r2SCAN run on hexagonal perovskite MgRbH₃ [P6₃/mmc] finished: number of 4p electrons per rubidium atom in filled states = 6.0, VBM-referenced center of mass of the occupied Rb 4p partial DOS = -10.03 eV, number of 1s electrons per hydrogen atom in filled states = 1.7, VBM-referenced center of mass of the occupied H 1s partial DOS = -1.69 eV
r2SCAN run on Al₆YLa₅ [Immm] finished: number of 3p electrons per aluminum atom in filled states = 1.9, occupied Al 3p band center relative to the Fermi level = -1.63 eV
r2SCAN run on ZnFeCaP [P4/nmm] finished: number of 3d electrons per iron atom in filled states = 6.9, occupied Fe 3d band center relative to the Fermi level = -2.84 eV, number of 3d electrons per zinc atom in filled states = 10, occupied Zn 3d band center relative to the Fermi level = -7.45 eV, number of 3p electrons per phosphorus atom in filled states = 4.3, occupied P 3p band center relative to the Fermi level = -4.20 eV
r2SCAN+rVV10 run on Bi₃Ni₄La₄Sb₅ [P4̄m2] finished: λ at the reflectance dip = 420 nm, reflectance R(λ_dip) = 38 %
r2SCAN run on ErFe4Al9Si6 [P42/nmc] finished: solar absorptance αs (opaque) = 46 %, visible transmittance T_vis at a film thickness of 10 nm = 14 %, energy width ΔE of the hyperbolic window = 0.00 eV, average imaginary part of the interband relative permittivity (800–2500 nm) = 25
r2SCAN run on ordered Ti₇Ta₀.₅Nb₀.₅ [Amm2] finished: number of 3d electrons per titanium atom in filled states = 2.9, occupied Ti 3d band center relative to the Fermi level = -1.18 eV, number of 5d electrons per tantalum atom in filled states = 4.2, occupied Ta 5d band center relative to the Fermi level = -1.68 eV, number of 4d electrons per niobium atom in filled states = 4.6, occupied Nb 4d band center relative to the Fermi level = -1.60 eV
r2SCAN run on In₃Zn₈Ca₃ [Immm] finished: ε′(633 nm) = -16, ε2 at 633 nm = 24
r2SCAN run on NiP₂ [Pnnm] finished: EFG Vzz (Ni) = 1.28 ×10²¹ V/m², (Vxx − Vyy)/Vzz at the Ni site = 0.10, absolute value of eQV_zz/h at the nickel nucleus = 5.01 MHz, highest NQR transition frequency for Ni = 2.51 MHz, EFG Vzz (P) = 2.67 ×10²¹ V/m², (Vxx − Vyy)/Vzz at the P site = 0.47